Calculated properties

rev-vdW-DF2 gives the reaction Ru(cymene)(chd)* + O* → Ru(cymene)* + cyclo[CH(O)CH2CH2CHCHCH]* on Ru(10-11) (chd: 1,3-cyclohexadiene, cymene: p-cymene) (remark: this method puts whole depositions too far uphill) a reaction energy (each species adsorbed separately) of -2.34 eV. r²SCAN+rVV10 gives a bilayer of GaSe-type Ga2SeTe (Se-Ga-Ga-Te from the bottom) on SnSe2 with its upper layer shifted 7/12 of the cell's long diagonal from AbC CaaC stacking (stacking written bottom first, anion sites capitalized, strained to a common cell, AbC AbbA stacking sits at 1/3) (remark: not checked against measurements) an energy relative to AbC AbbA stacking of 13.30 meV per unit cell, an interlayer spacing between the facing atomic planes of 3.273 Å and an electrostatic potential step (vacuum above minus below) of 421.1 mV.